Simulation summary

Sn_Al in alpha-aluminum(III) oxide (charge -1, no free-carrier scattering, 1e20 defects/cm³, averaged over directions) was studied in r²SCAN + T-matrix and Boltzmann transport (remark: this method missed its lab check on dopants that give free carriers; the defect's scattering is probably a little low; may not be converged in the phonon mesh), where its lattice thermal conductivity at 200 K equals 41.4 W/(m K), its lattice thermal conductivity at 400 K equals 20.1 W/(m K) and its lattice thermal conductivity at 600 K equals 14.1 W/(m K). Within r²SCAN + T-matrix and Boltzmann transport, Cu_i in diamond cubic elemental silicon (charge +1, no free-carrier scattering, 1e20 defects/cm³) (remark: this method missed its lab check on dopants that give free carriers; rough, as an atom is too loosely held to be harmonic) is found to have a lattice thermal conductivity at 200 K of 115 W/(m K), a lattice thermal conductivity at 400 K of 64.9 W/(m K) and a lattice thermal conductivity at 600 K of 45.7 W/(m K). P_Ga in ZB gallium monoarsenide (charge +1, 1 unpaired electron, no free-carrier scattering, 1e20 defects/cm³) was studied in PBEsol (partly with r²SCAN force constants) + T-matrix and Boltzmann transport (remark: the same calculation in r2SCAN missed its lab check on dopants that give free carriers; the defect's scattering is probably a little low; leaves out scattering by the defect's spin or reorientation; from a small supercell, whose images affect the defect strongly), where its lattice thermal conductivity at 200 K equals 25.8 W/(m K), its lattice thermal conductivity at 400 K equals 15.0 W/(m K) and its lattice thermal conductivity at 600 K equals 10.6 W/(m K). Sn_B in cubic boron nitride (charge +1, no free-carrier scattering, 1e20 defects/cm³) was studied in r²SCAN + T-matrix and Boltzmann transport (remark: this method missed its lab check on dopants that give free carriers; the defect's scattering is probably a little low), where its lattice thermal conductivity at 200 K equals 369 W/(m K), its lattice thermal conductivity at 400 K equals 283 W/(m K) and its lattice thermal conductivity at 600 K equals 248 W/(m K).